Calculated properties

At the r2SCAN+rVV10 level, PbU$_{2}$O$_{4}$Cl$_{4}$ (C2/m, no. 12) shows a bulk elastic modulus of 48 GPa.
According to r2SCAN, GdRh$_{3}$H$_{4}$ (Pm-3n, no. 223) has a bulk elastic modulus of 165 GPa.